DFT results

[DFT-HSE06] Ag12AuIn3 (#42) (remark: doubtful: it includes the strain energy of another functional's geometry): energy of mixing from Ag3In and Ag3Au in the Pmmn structure = -1.494 meV/atom